Relaxed structures from a DFT study of interstitial B at the coincidence interface of B20 CoSi(001) with Ru(0001)

They can include metastable forms and reference structures, such as a clean host or a free molecule. Learned potentials proposed many of the starting structures, and made any amorphous part.

A periodic cell (BCo60Ru60Si60), relaxed in r2SCAN with the first 35 atoms held:
181
Lattice="8.7644 4.3822 0 -4.3822 8.7644 0 -0.4454 -0.5317 22.0139" pbc="T T T"
Ru 6.152 5.039 18.235
Ru -1.704 7.624 18.247
Ru 2.967 8.652 18.239
Ru 4.85 10.353 18.237
Ru 2.068 1.656 18.336
Ru 1.381 4.234 18.259
Ru 0.808 6.862 18.334
Ru 5.459 7.745 18.303
Ru 2.334 11.246 18.254
Ru 4.05 3.344 18.369
Ru -1.215 5.095 18.37
Ru 0.221 9.456 18.442
Ru -0.606 2.473 18.492
Ru -0.081 -0.174 18.567
Ru 3.491 5.972 18.563
Si 1.518 5.778 20.31
Si -2.846 5.906 20.283
Si 5.727 5.969 20.322
Co 2.265 7.986 20.345
Si 1.44 10.272 20.301
Co 2.367 3.61 20.377
Co -2.054 3.701 20.404
Co 6.685 3.731 20.366
Co -2.191 8.228 20.38
Si 1.256 1.531 20.461
Si 0.102 3.701 20.8
Si 4.454 8.05 20.829
Si 0.047 8.065 20.764
Si 4.497 3.641 21.019
Co -0.761 5.935 21.112
Si -4.341 8.024 21.062
Co 3.595 10.253 21.07
Co -0.853 1.538 21.203
Co 3.602 5.895 21.247
Co -0.76 10.262 21.161
Co 1.804 5.418 0.411
Co -2.59 5.475 0.392
Co 6.181 5.468 0.444
Co 1.805 9.812 0.388
Co 1.784 1.087 0.49
Si 2.693 3.286 0.502
Si -1.697 7.702 0.452
Si 2.659 7.668 0.484
Si 7.043 7.715 0.494
Si 2.688 12.058 0.46
Si -0.339 5.479 1.224
Si -0.326 9.842 1.248
Si 4.043 9.852 1.225
Si -0.36 1.109 1.282
Co 4.941 3.222 1.331
Si 4.051 5.473 1.298
Co 0.539 7.61 1.332
Co 4.913 11.994 1.318
Co 0.544 3.245 1.358
Co 4.929 7.629 1.359
Co 2.723 4.149 2.618
Co 7.102 4.141 2.601
Co -1.666 4.167 2.609
Si -2.536 6.292 2.639
Co -1.658 8.526 2.605
Co 2.717 8.534 2.598
Si 1.85 10.659 2.645
Si 1.847 1.911 2.675
Si 1.84 6.283 2.652
Si 6.223 6.293 2.666
Co -0.405 1.942 3.521
Si 0.467 4.09 3.468
Si 4.86 4.075 3.468
Co -0.399 6.321 3.512
Co 3.979 6.322 3.526
Si -3.905 8.461 3.456
Si 0.476 8.462 3.462
Si 4.848 8.473 3.472
Co -0.388 10.702 3.517
Co 3.986 10.705 3.509
Co 1.793 1.005 4.78
Si -1.733 3.248 4.835
Si 2.668 3.245 4.84
Co -2.599 5.399 4.787
Co 1.789 5.393 4.79
Co 6.164 5.388 4.78
Si -1.719 7.628 4.831
Si 2.659 7.634 4.836
Co 1.793 9.774 4.785
Si 2.658 12.007 4.833
Si -0.355 1.03 5.628
Si -0.366 5.431 5.645
Si -0.341 9.808 5.649
Co 0.522 3.176 5.678
Co 4.904 3.185 5.707
Si 4.029 5.42 5.653
Co -3.859 7.563 5.689
Co 0.523 7.561 5.697
Co 4.897 7.563 5.706
Si 4.027 9.82 5.657
Co 7.093 4.101 6.949
Co -1.646 8.485 6.948
Si 1.84 1.843 7.039
Co -1.697 4.097 6.958
Co 2.733 4.088 6.973
Si 1.845 6.247 7.033
Si 6.195 6.202 7.049
Co 2.718 8.491 6.969
Si 1.843 10.639 7.048
Si -2.551 6.262 7.06
Si 0.458 4.046 7.745
Co -0.43 1.821 7.83
Si -3.913 8.416 7.815
Si 0.469 8.385 7.848
Si 4.83 8.434 7.832
Si 4.864 4.012 7.878
Co -0.422 6.266 7.882
Co 3.985 6.257 7.884
Co -0.4 10.617 7.894
Co 3.953 10.681 7.899
Co -2.601 5.319 9.149
Co 1.831 5.273 9.127
Co 1.817 9.699 9.133
Co 1.892 0.874 9.159
Si -1.769 3.125 9.212
Co 6.222 5.249 9.248
Si 2.666 3.126 9.328
Si 2.72 7.587 9.311
Si -1.616 7.524 9.593
Co 0.457 3.04 9.746
Si 2.668 11.895 9.701
Si -0.454 5.239 9.937
Co -3.791 7.51 9.908
Si -0.22 0.89 10.004
Co 4.795 3.082 10.013
Si 4.073 5.397 10.016
Co 0.619 7.385 9.975
Co 4.894 7.558 9.992
Si 3.978 9.779 10.043
Si -0.267 9.602 10.054
B 1.39 4.271 10.852
Ru -1.674 3.672 11.603
Ru -2.305 6.3 11.899
Ru 2.412 7.19 11.945
Ru -2.862 8.892 11.935
Ru 1.858 9.796 11.884
Ru 3.107 4.492 11.952
Ru 3.848 11.56 12.042
Ru 3.539 1.913 12.077
Ru 5.684 3.678 12.127
Ru 7.584 5.442 12.097
Ru 0.34 5.501 12.107
Ru 5.112 6.269 12.105
Ru -0.246 8.07 12.107
Ru 4.492 8.86 12.118
Ru 0.956 2.709 12.158
Ru -0.008 -0.119 14.114
Ru -0.63 2.516 14.134
Ru 4.065 3.381 14.146
Ru -1.236 5.083 14.097
Ru 3.455 5.998 14.109
Ru -1.806 7.726 14.095
Ru 2.881 8.605 14.073
Ru 0.27 9.531 14.109
Ru 4.948 10.403 14.111
Ru 2.314 11.226 14.122
Ru 2.055 1.577 14.197
Ru 1.466 4.238 14.187
Ru 0.888 6.902 14.167
Ru 5.59 7.716 14.182
Ru 6.123 5.12 14.255
Ru 5.606 3.587 16.22
Ru 0.322 5.404 16.219
Ru -2.261 6.226 16.202
Ru -0.225 8.035 16.196
Ru 4.452 8.886 16.165
Ru 1.814 9.732 16.216
Ru 3.861 11.565 16.193
Ru -1.023 1.017 16.278
Ru 3.609 1.877 16.257
Ru 0.916 2.737 16.271
Ru -1.668 3.619 16.279
Ru 3.019 4.529 16.289
Ru 4.986 6.266 16.259
Ru 2.423 7.117 16.285
Ru -2.846 8.85 16.264

A slab (BCo60Ru60Si60, net moment 3.7 μB), relaxed in r2SCAN with the first 35 atoms held:
181
Lattice="8.7644 4.3822 0 -4.3822 8.7644 0 0 0 33.05" pbc="T T F"
Ru 1.381 4.234 12.715
Ru 6.152 5.039 12.69
Ru -1.704 7.624 12.703
Ru 2.967 8.652 12.695
Ru 4.85 10.353 12.693
Ru 2.334 11.246 12.71
Ru 2.068 1.656 12.791
Ru 4.05 3.344 12.825
Ru -1.215 5.095 12.826
Ru 0.808 6.862 12.789
Ru 5.459 7.745 12.759
Ru -0.606 2.473 12.948
Ru 0.221 9.456 12.897
Ru 3.491 5.972 13.019
Ru 4.301 12.973 13.023
Si -2.846 5.906 14.739
Co 2.367 3.61 14.833
Co 6.685 3.731 14.821
Si 1.518 5.778 14.766
Si 5.727 5.969 14.778
Co 2.265 7.986 14.801
Co -2.191 8.228 14.836
Si 1.44 10.272 14.757
Si 1.256 1.531 14.917
Co 6.71 8.083 14.86
Si 0.047 8.065 15.22
Si 0.102 3.701 15.255
Si 4.454 8.05 15.285
Si 4.497 3.641 15.475
Co 3.595 10.253 15.525
Si 4.423 12.406 15.517
Co -0.761 5.935 15.567
Co -0.76 10.262 15.617
Co 3.602 5.895 15.703
Co 7.911 5.92 15.659
B 4.952 10.369 5.371
Ru 3.77 11.572 6.438
Ru 3.567 1.846 6.52
Ru 0.935 2.723 6.542
Ru -1.652 3.565 6.514
Ru 5.606 3.61 6.526
Ru 2.987 4.472 6.526
Ru 0.354 5.345 6.524
Ru 7.661 5.358 6.518
Ru -2.149 6.236 6.455
Ru 5.032 6.215 6.523
Ru 2.392 7.1 6.515
Ru -0.219 7.976 6.514
Ru 4.415 8.763 6.464
Ru -2.848 8.91 6.521
Ru 1.777 9.735 6.506
Ru 2.87 8.586 8.546
Ru 0.264 9.473 8.55
Ru 4.93 10.35 8.534
Ru 2.019 1.569 8.59
Ru -0.616 2.452 8.577
Ru 4.044 3.336 8.564
Ru 1.444 4.204 8.591
Ru -1.194 5.056 8.572
Ru 6.12 5.082 8.583
Ru 3.471 5.955 8.577
Ru 0.856 6.83 8.57
Ru -1.788 7.713 8.554
Ru 5.551 7.698 8.55
Ru 2.305 11.206 8.563
Ru 4.374 12.985 8.557
Ru 5.597 3.591 10.649
Ru -0.222 8.006 10.645
Ru 4.453 8.856 10.608
Ru 3.86 11.541 10.643
Ru 3.597 1.86 10.692
Ru 0.916 2.72 10.719
Ru -1.687 3.591 10.733
Ru 3.013 4.504 10.735
Ru 0.329 5.378 10.673
Ru 7.726 5.369 10.718
Ru -2.266 6.213 10.652
Ru 5.005 6.245 10.688
Ru 2.417 7.103 10.717
Ru -2.853 8.843 10.738
Ru 1.803 9.725 10.676
Co 1.347 4.912 16.892
Co 5.728 4.955 16.925
Si -2.146 7.191 16.929
Co 1.348 9.297 16.874
Co 5.713 9.343 16.877
Si 2.246 11.55 16.94
Si 2.248 2.777 16.978
Si 2.22 7.156 16.966
Si 6.598 7.202 16.971
Co -3.052 9.342 16.971
Si -0.788 4.98 17.712
Si -0.778 9.35 17.741
Si 3.592 9.357 17.719
Co 0.101 2.74 17.843
Co 4.497 2.717 17.817
Si 3.604 4.976 17.787
Si 7.959 4.99 17.772
Co 0.094 7.104 17.826
Co 4.486 7.124 17.849
Co 4.467 11.489 17.806
Co 2.277 3.664 19.1
Co 6.655 3.655 19.089
Si 1.402 5.797 19.149
Co -2.096 8.038 19.09
Co 2.269 8.049 19.082
Co 6.656 8.063 19.088
Si 1.407 10.176 19.144
Si 5.786 10.19 19.133
Si 1.405 1.422 19.168
Si 5.786 5.805 19.162
Si 0.029 3.617 19.968
Si 4.421 3.607 19.963
Co -0.844 5.854 20.006
Co 3.542 5.854 20.023
Co 7.92 5.851 20.022
Si 0.036 7.995 19.965
Si 4.411 8.004 19.965
Co -0.834 10.237 20.02
Co 3.545 10.235 20.008
Si 4.42 12.373 19.955
Si 2.221 2.792 21.344
Co 1.352 4.937 21.296
Co 5.729 4.921 21.302
Si -2.153 7.173 21.34
Si 2.223 7.178 21.342
Si 6.609 7.176 21.341
Co -3.032 9.307 21.295
Co 1.354 9.318 21.297
Co 5.736 9.314 21.291
Si 2.229 11.554 21.34
Si -0.787 9.363 22.15
Co 0.078 2.749 22.211
Co 4.469 2.746 22.232
Si -0.784 4.987 22.152
Si 3.595 4.992 22.159
Si 7.979 4.985 22.157
Co 0.083 7.13 22.213
Co 4.471 7.137 22.21
Si 3.596 9.37 22.152
Co 4.471 11.514 22.211
Co 2.297 3.67 23.484
Co 6.666 3.676 23.486
Co -2.099 8.063 23.486
Co 2.287 8.054 23.49
Co 6.665 8.06 23.484
Si 1.389 1.435 23.554
Si 1.395 5.813 23.558
Si 5.774 5.812 23.557
Si 1.402 10.191 23.559
Si 5.776 10.196 23.557
Si 0.028 3.612 24.371
Si 4.411 3.614 24.382
Co -0.859 5.838 24.382
Co 3.533 5.844 24.382
Co 7.908 5.846 24.384
Si 0.029 7.987 24.373
Si 4.409 7.995 24.371
Co -0.863 10.23 24.375
Co 3.532 10.229 24.38
Si 4.408 12.38 24.371
Co 1.386 4.905 25.652
Co 5.769 4.913 25.657
Co -2.996 9.29 25.653
Co 1.384 9.291 25.655
Co 5.761 9.288 25.655
Si 2.26 2.761 25.936
Si -2.123 7.139 25.936
Si 2.257 7.143 25.92
Si 6.643 7.144 25.946
Si 2.259 11.525 25.93
Co 0.068 2.706 26.5
Co 4.449 2.698 26.503
Si 3.619 4.901 26.534
Si 8.004 4.92 26.545
Co 0.065 7.083 26.497
Co 4.444 7.084 26.499
Si -0.756 9.293 26.546
Si 3.618 9.302 26.54
Co 4.448 11.473 26.494
Si -0.756 4.915 26.55

A slab (BCo60Ru60Si60, net moment 4.4 μB), relaxed in r2SCAN with the first 35 atoms held:
181
Lattice="8.7644 4.3822 0 -4.3822 8.7644 0 0 0 33.05" pbc="T T F"
Ru 1.381 4.234 12.715
Ru 6.152 5.039 12.69
Ru -1.704 7.624 12.703
Ru 2.967 8.652 12.695
Ru 4.85 10.353 12.693
Ru 2.334 11.246 12.71
Ru 2.068 1.656 12.791
Ru 4.05 3.344 12.825
Ru -1.215 5.095 12.826
Ru 0.808 6.862 12.789
Ru 5.459 7.745 12.759
Ru -0.606 2.473 12.948
Ru 0.221 9.456 12.897
Ru 3.491 5.972 13.019
Ru 4.301 12.973 13.023
Si -2.846 5.906 14.739
Co 2.367 3.61 14.833
Co 6.685 3.731 14.821
Si 1.518 5.778 14.766
Si 5.727 5.969 14.778
Co 2.265 7.986 14.801
Co -2.191 8.228 14.836
Si 1.44 10.272 14.757
Si 1.256 1.531 14.917
Co 6.71 8.083 14.86
Si 0.047 8.065 15.22
Si 0.102 3.701 15.255
Si 4.454 8.05 15.285
Si 4.497 3.641 15.475
Co 3.595 10.253 15.525
Si 4.423 12.406 15.517
Co -0.761 5.935 15.567
Co -0.76 10.262 15.617
Co 3.602 5.895 15.703
Co 7.911 5.92 15.659
Ru 3.559 1.848 6.515
Ru 0.938 2.722 6.538
Ru -1.685 3.59 6.514
Ru 5.607 3.609 6.527
Ru 2.986 4.474 6.525
Ru 0.352 5.345 6.526
Ru 7.66 5.352 6.518
Ru -2.261 6.231 6.516
Ru 5.024 6.222 6.523
Ru 2.401 7.101 6.514
Ru -0.224 7.974 6.513
Ru -2.86 8.87 6.523
Ru 4.44 8.851 6.514
Ru 1.824 9.736 6.506
Ru 3.861 11.489 6.497
Ru 0.264 9.476 8.542
Ru 4.935 10.357 8.539
Ru 2.021 1.57 8.588
Ru -0.616 2.453 8.569
Ru 4.048 3.336 8.559
Ru 1.441 4.206 8.585
Ru -1.198 5.064 8.564
Ru 6.119 5.086 8.575
Ru 3.47 5.956 8.578
Ru 0.857 6.834 8.563
Ru -1.781 7.71 8.556
Ru 5.536 7.702 8.555
Ru 2.885 8.577 8.551
Ru 2.316 11.214 8.555
Ru 4.366 12.985 8.56
Ru 5.598 3.591 10.648
Ru -0.217 8.007 10.644
Ru 4.456 8.858 10.617
Ru 3.862 11.544 10.65
Ru 3.6 1.861 10.687
Ru 0.913 2.722 10.715
Ru -1.683 3.592 10.719
Ru 3.012 4.502 10.732
Ru 0.328 5.379 10.673
Ru 7.723 5.372 10.716
Ru -2.267 6.214 10.656
Ru 5.006 6.242 10.69
Ru 2.413 7.102 10.719
Ru -2.85 8.847 10.721
Ru 1.802 9.728 10.663
Co 1.347 4.91 16.892
Co 5.728 4.955 16.925
Si -2.146 7.192 16.929
Co 1.349 9.299 16.874
Co 5.713 9.344 16.877
Si 2.244 11.55 16.942
Si 2.249 2.776 16.979
Si 2.219 7.157 16.965
Si 6.597 7.202 16.97
Co -3.053 9.343 16.971
Si -0.788 4.982 17.712
Si -0.777 9.35 17.742
Si 3.592 9.357 17.719
Co 0.102 2.739 17.844
Co 4.496 2.718 17.82
Si 3.606 4.975 17.787
Si 7.959 4.989 17.772
Co 0.093 7.107 17.822
Co 4.486 7.124 17.848
Co 4.466 11.489 17.806
Co 2.277 3.663 19.101
Co 6.655 3.655 19.093
Si 1.4 5.798 19.144
Co -2.1 8.038 19.091
Co 2.269 8.051 19.082
Co 6.657 8.063 19.086
Si 1.405 10.176 19.146
Si 5.785 10.19 19.133
Si 1.405 1.42 19.17
Si 5.788 5.805 19.161
Si 0.03 3.616 19.968
Si 4.423 3.605 19.971
Co -0.845 5.852 20.003
Co 3.542 5.854 20.018
Co 7.925 5.85 20.022
Si 0.031 7.997 19.962
Si 4.411 8.004 19.961
Co -0.836 10.233 20.026
Co 3.544 10.236 20.01
Si 4.42 12.372 19.957
Si 2.22 2.789 21.342
Co 1.352 4.941 21.286
Co 5.741 4.931 21.298
Si -2.156 7.172 21.339
Si 2.223 7.184 21.331
Si 6.612 7.173 21.338
Co -3.032 9.305 21.303
Co 1.346 9.317 21.3
Co 5.734 9.311 21.29
Si 2.222 11.551 21.346
Si -0.786 4.985 22.144
Si 3.606 4.988 22.144
Si 3.592 9.371 22.149
Co 0.082 2.741 22.215
Co 4.463 2.737 22.226
Si 7.976 4.977 22.161
Co 0.071 7.137 22.205
Co 4.476 7.137 22.203
Si -0.79 9.37 22.178
Co 4.47 11.509 22.213
Co 2.278 3.695 23.463
Co 6.667 3.66 23.498
Si 1.408 5.846 23.505
Co -2.104 8.05 23.495
Co 2.288 8.061 23.479
Co 6.671 8.053 23.479
Si 1.386 1.417 23.574
Si 5.79 5.811 23.559
Si 1.386 10.189 23.571
Si 5.771 10.185 23.559
Si 0.02 3.608 24.37
Si 4.436 3.609 24.356
Co -0.866 5.838 24.377
Co 7.928 5.835 24.403
Co 3.557 5.861 24.358
Si 0.023 7.981 24.373
Si 4.416 7.998 24.356
Co 3.529 10.214 24.388
Si 4.396 12.354 24.374
Co -0.888 10.206 24.468
Co 1.336 5.033 25.594
Si 2.298 3.138 25.69
Co 5.755 4.891 25.668
Co -3.002 9.218 25.728
Co 1.382 9.278 25.664
Co 5.783 9.254 25.665
Si 2.297 7.171 25.913
Si -2.115 7.061 25.981
Si 6.72 7.113 25.993
Si 2.213 11.494 25.969
Co 0.218 2.639 26.525
Si -0.759 4.886 26.547
Co 0.091 7.018 26.508
Co 4.494 7.12 26.49
Si 3.621 9.293 26.548
Co 4.427 11.442 26.497
Co 4.331 2.71 26.57
Si 7.969 4.879 26.566
Si 3.628 5.032 26.574
Si -0.623 9.1 26.71
B 2.403 1.678 26.918

A slab (BCo60Ru60Si60, net moment 3.7 μB), relaxed in r2SCAN with the first 35 atoms held:
181
Lattice="8.7644 4.3822 0 -4.3822 8.7644 0 0 0 33.05" pbc="T T F"
Ru 1.381 4.234 12.715
Ru 6.152 5.039 12.69
Ru -1.704 7.624 12.703
Ru 2.967 8.652 12.695
Ru 4.85 10.353 12.693
Ru 2.334 11.246 12.71
Ru 2.068 1.656 12.791
Ru 4.05 3.344 12.825
Ru -1.215 5.095 12.826
Ru 0.808 6.862 12.789
Ru 5.459 7.745 12.759
Ru -0.606 2.473 12.948
Ru 0.221 9.456 12.897
Ru 3.491 5.972 13.019
Ru 4.301 12.973 13.023
Si -2.846 5.906 14.739
Co 2.367 3.61 14.833
Co 6.685 3.731 14.821
Si 1.518 5.778 14.766
Si 5.727 5.969 14.778
Co 2.265 7.986 14.801
Co -2.191 8.228 14.836
Si 1.44 10.272 14.757
Si 1.256 1.531 14.917
Co 6.71 8.083 14.86
Si 0.047 8.065 15.22
Si 0.102 3.701 15.255
Si 4.454 8.05 15.285
Si 4.497 3.641 15.475
Co 3.595 10.253 15.525
Si 4.423 12.406 15.517
Co -0.761 5.935 15.567
Co -0.76 10.262 15.617
Co 3.602 5.895 15.703
Co 7.911 5.92 15.659
B 2.022 1.601 5.38
Ru 3.69 1.864 6.447
Ru 0.858 2.804 6.479
Ru -1.681 3.589 6.513
Ru 5.616 3.612 6.529
Ru 2.998 4.515 6.523
Ru 0.351 5.352 6.528
Ru 7.613 5.352 6.516
Ru -2.252 6.224 6.517
Ru 5.036 6.224 6.527
Ru 2.397 7.105 6.519
Ru -0.188 7.948 6.51
Ru -2.89 8.764 6.473
Ru 4.441 8.849 6.513
Ru 1.819 9.735 6.503
Ru 3.854 11.49 6.496
Ru 0.264 9.463 8.548
Ru 4.934 10.355 8.537
Ru 2.026 1.566 8.584
Ru -0.625 2.444 8.579
Ru 4.04 3.341 8.552
Ru 1.451 4.207 8.584
Ru -1.196 5.059 8.573
Ru 6.123 5.087 8.584
Ru 3.474 5.954 8.576
Ru 0.856 6.837 8.571
Ru -1.762 7.706 8.553
Ru 5.533 7.705 8.559
Ru 2.891 8.576 8.554
Ru 2.313 11.211 8.56
Ru 4.352 12.994 8.554
Ru 5.594 3.591 10.648
Ru 4.458 8.861 10.622
Ru 3.863 11.544 10.646
Ru 3.599 1.865 10.68
Ru 0.919 2.723 10.708
Ru -1.683 3.591 10.718
Ru 3.015 4.501 10.749
Ru 0.331 5.379 10.673
Ru 7.731 5.37 10.734
Ru -2.268 6.216 10.653
Ru 5.004 6.244 10.695
Ru 2.416 7.1 10.723
Ru -0.218 8.011 10.659
Ru -2.849 8.844 10.711
Ru 1.801 9.728 10.663
Co 1.346 4.912 16.891
Co 5.728 4.955 16.925
Si -2.146 7.191 16.929
Co 1.348 9.297 16.874
Co 5.713 9.343 16.877
Si 2.245 11.55 16.94
Si 2.248 2.777 16.978
Si 2.219 7.156 16.966
Si 6.598 7.202 16.97
Co -3.052 9.342 16.971
Si -0.789 4.98 17.712
Si -0.777 9.35 17.741
Si 3.592 9.357 17.72
Co 0.101 2.74 17.843
Co 4.497 2.717 17.818
Si 3.605 4.976 17.787
Si 7.959 4.989 17.771
Co 0.093 7.103 17.826
Co 4.486 7.124 17.849
Co 4.467 11.488 17.806
Co 2.276 3.664 19.1
Co 6.655 3.655 19.089
Si 1.401 5.796 19.15
Co -2.096 8.037 19.09
Co 2.269 8.049 19.083
Co 6.656 8.063 19.087
Si 1.406 10.176 19.144
Si 5.786 10.189 19.133
Si 1.405 1.422 19.168
Si 5.786 5.804 19.162
Si 0.029 3.617 19.968
Si 4.421 3.607 19.964
Co -0.844 5.854 20.006
Co 3.542 5.854 20.023
Co 7.92 5.851 20.022
Si 0.036 7.995 19.965
Si 4.411 8.003 19.965
Co -0.834 10.237 20.021
Co 3.545 10.235 20.009
Si 4.42 12.373 19.955
Si 2.22 2.792 21.344
Co 1.352 4.937 21.297
Co 5.729 4.921 21.302
Si -2.154 7.172 21.34
Si 2.222 7.178 21.342
Si 6.608 7.175 21.341
Co -3.033 9.306 21.295
Co 1.353 9.318 21.297
Co 5.735 9.313 21.292
Si 2.229 11.553 21.341
Si -0.787 9.363 22.15
Co 0.078 2.749 22.211
Co 4.468 2.745 22.233
Si -0.785 4.986 22.152
Si 3.595 4.992 22.159
Si 7.979 4.984 22.157
Co 0.082 7.13 22.214
Co 4.471 7.136 22.211
Si 3.596 9.369 22.152
Co 4.471 11.514 22.211
Co 2.297 3.669 23.484
Co 6.666 3.676 23.486
Co -2.099 8.062 23.487
Co 2.287 8.054 23.49
Co 6.665 8.059 23.484
Si 1.388 1.435 23.555
Si 1.395 5.813 23.558
Si 5.774 5.812 23.558
Si 1.402 10.191 23.559
Si 5.776 10.196 23.557
Si 0.028 3.611 24.371
Si 4.411 3.614 24.382
Co -0.859 5.838 24.382
Co 3.532 5.844 24.382
Co 7.908 5.846 24.383
Si 0.029 7.987 24.373
Si 4.408 7.995 24.371
Co -0.863 10.229 24.376
Co 3.532 10.229 24.38
Si 4.408 12.38 24.371
Co 1.385 4.904 25.653
Co 5.768 4.912 25.657
Co -2.996 9.29 25.653
Co 1.384 9.29 25.655
Co 5.761 9.288 25.655
Si 2.26 2.76 25.936
Si -2.123 7.139 25.936
Si 2.256 7.143 25.92
Si 6.643 7.143 25.946
Si 2.258 11.524 25.931
Co 0.068 2.706 26.5
Co 4.449 2.697 26.504
Si 3.618 4.901 26.535
Si 8.003 4.92 26.545
Co 0.064 7.082 26.497
Co 4.444 7.083 26.499
Si -0.756 9.292 26.547
Si 3.618 9.302 26.541
Co 4.448 11.472 26.495
Si -0.756 4.914 26.55

A slab (BCo60Ru60Si60, net moment 2.3 μB), relaxed in r2SCAN with the first 35 atoms held:
181
Lattice="8.7644 4.3822 0 -4.3822 8.7644 0 0 0 33.05" pbc="T T F"
Ru 1.381 4.234 12.715
Ru 6.152 5.039 12.69
Ru -1.704 7.624 12.703
Ru 2.967 8.652 12.695
Ru 4.85 10.353 12.693
Ru 2.334 11.246 12.71
Ru 2.068 1.656 12.791
Ru 4.05 3.344 12.825
Ru -1.215 5.095 12.826
Ru 0.808 6.862 12.789
Ru 5.459 7.745 12.759
Ru -0.606 2.473 12.948
Ru 0.221 9.456 12.897
Ru 3.491 5.972 13.019
Ru 4.301 12.973 13.023
Si -2.846 5.906 14.739
Co 2.367 3.61 14.833
Co 6.685 3.731 14.821
Si 1.518 5.778 14.766
Si 5.727 5.969 14.778
Co 2.265 7.986 14.801
Co -2.191 8.228 14.836
Si 1.44 10.272 14.757
Si 1.256 1.531 14.917
Co 6.71 8.083 14.86
Si 0.047 8.065 15.22
Si 0.102 3.701 15.255
Si 4.454 8.05 15.285
Si 4.497 3.641 15.475
Co 3.595 10.253 15.525
Si 4.423 12.406 15.517
Co -0.761 5.935 15.567
Co -0.76 10.262 15.617
Co 3.602 5.895 15.703
Co 7.911 5.92 15.659
Ru 3.56 1.848 6.515
Ru 0.938 2.722 6.538
Ru -1.685 3.59 6.514
Ru 5.608 3.609 6.527
Ru 2.986 4.475 6.525
Ru 0.352 5.346 6.526
Ru 7.66 5.352 6.518
Ru -2.261 6.231 6.516
Ru 5.024 6.222 6.523
Ru 2.401 7.101 6.514
Ru -0.224 7.974 6.512
Ru -2.86 8.87 6.523
Ru 4.44 8.851 6.514
Ru 1.824 9.736 6.506
Ru 3.861 11.489 6.497
Ru 0.264 9.476 8.542
Ru 4.935 10.357 8.539
Ru 2.021 1.57 8.588
Ru -0.616 2.453 8.569
Ru 4.048 3.336 8.559
Ru 1.441 4.206 8.585
Ru -1.198 5.064 8.564
Ru 6.12 5.086 8.575
Ru 3.471 5.956 8.578
Ru 0.857 6.834 8.563
Ru -1.781 7.71 8.556
Ru 5.536 7.702 8.555
Ru 2.885 8.577 8.551
Ru 2.316 11.214 8.555
Ru 4.367 12.985 8.56
Ru 5.598 3.591 10.648
Ru -0.217 8.007 10.644
Ru 4.456 8.858 10.617
Ru 3.861 11.544 10.65
Ru 3.6 1.861 10.687
Ru 0.914 2.722 10.715
Ru -1.683 3.592 10.719
Ru 3.012 4.502 10.732
Ru 0.328 5.379 10.673
Ru 7.723 5.372 10.716
Ru -2.267 6.214 10.656
Ru 5.006 6.242 10.69
Ru 2.413 7.102 10.719
Ru -2.85 8.847 10.721
Ru 1.802 9.728 10.663
Co 1.346 4.911 16.891
Co 5.728 4.955 16.925
Si -2.146 7.192 16.93
Co 1.351 9.298 16.873
Co 5.711 9.343 16.878
Si 2.245 11.55 16.941
Si 2.249 2.776 16.978
Si 2.219 7.157 16.966
Si 6.596 7.202 16.97
Co -3.053 9.343 16.97
Si -0.789 4.983 17.713
Si -0.776 9.349 17.741
Si 3.591 9.358 17.722
Co 0.1 2.74 17.842
Co 4.498 2.717 17.818
Si 3.605 4.975 17.787
Si 7.958 4.989 17.771
Co 0.094 7.107 17.821
Co 4.466 11.489 17.806
Co 4.484 7.124 17.851
Co 2.278 3.664 19.097
Co 6.657 3.655 19.091
Si 1.4 5.798 19.145
Co -2.099 8.038 19.092
Co 2.271 8.049 19.084
Co 6.653 8.065 19.085
Si 1.409 10.175 19.147
Si 5.783 10.192 19.136
Si 1.405 1.421 19.166
Si 5.784 5.804 19.161
Si 0.026 3.618 19.962
Si 4.425 3.602 19.968
Co -0.845 5.854 20.003
Co 3.538 5.853 20.023
Co 7.919 5.855 20.018
Si 0.037 7.994 19.965
Si 4.408 8.004 19.971
Co -0.832 10.23 20.012
Co 3.546 10.237 20.015
Si 4.419 12.373 19.959
Si 2.228 2.786 21.337
Co 1.349 4.929 21.285
Co 5.739 4.93 21.294
Si -2.155 7.173 21.341
Si 2.226 7.179 21.348
Si 6.598 7.18 21.34
Co -3.032 9.311 21.296
Co 1.362 9.315 21.298
Co 5.728 9.322 21.296
Si 2.228 11.552 21.349
Si -0.797 4.987 22.144
Si 3.603 4.972 22.143
Si -0.776 9.365 22.149
Co 4.476 2.732 22.211
Co 0.072 2.752 22.197
Si 7.971 4.986 22.153
Co 0.082 7.129 22.215
Co 4.466 7.141 22.214
Si 3.593 9.373 22.175
Co 4.466 11.515 22.219
Si 1.403 1.448 23.541
Co 2.29 3.651 23.465
Co 6.665 3.672 23.5
Si 1.387 5.769 23.511
Si 5.776 5.817 23.546
Co 2.28 8.046 23.506
Co -2.089 8.07 23.482
Co 6.647 8.068 23.485
Si 1.412 10.191 23.593
Si 5.772 10.205 23.562
Si 0.003 3.601 24.344
Co 3.554 5.81 24.343
Si 4.41 12.415 24.348
Si 4.418 3.602 24.358
Co -0.853 5.852 24.379
Co 7.892 5.864 24.371
Si 0.042 8.01 24.371
Si 4.392 8.009 24.407
Co -0.83 10.214 24.387
Co 3.537 10.248 24.447
Co 1.341 4.85 25.634
Co -2.994 9.327 25.631
Co 5.744 4.939 25.661
Si 2.164 6.931 25.693
Co 5.771 9.321 25.666
Co 1.415 9.234 25.764
Si 2.256 2.747 25.927
Si -2.078 7.191 25.913
Si 2.288 11.586 25.948
Si 6.583 7.153 25.972
Co 0.041 2.726 26.48
Co 4.46 2.699 26.491
Si -0.784 4.921 26.544
Si 3.601 4.867 26.526
Si 7.99 4.985 26.536
Co 0.087 7.107 26.51
Co 4.515 11.64 26.493
Co 4.315 7.098 26.554
Si -0.783 9.31 26.552
Si 3.836 9.602 26.798
B 2.578 8.212 27.049
